Computed values

Q: What does PET-MAD, by classical dynamics give for hexagonal Zr₆SiSb₂ (P-62m, hexagonal) (temperature: 1800)?
A: The linear thermal expansivity α averaged over 300–1800 K in MD with a foundation potential is 7.6 ppm/K.